When pyroxene-type BiGaO3 is calculated with G0W0 with spin-orbit coupling, the calculated band gap is 3.33 eV.
We ran r2SCAN on Y3Ga3Si (space group Imm2) and found that its density is 5.42 g/cm³, its energy above competing phases is 33 meV/atom, its cohesive energy is 4.44 eV/atom and its states at Fermi level is 0.44 per eV per atom.